First-principles data

MnCoAlB₂(010) surface (space group Amm2, orthorhombic), thickness t = 10.1 Å | HSEsol | average DOS within approximately ±0.2 eV of the Fermi level: 0.298 states/eV per atom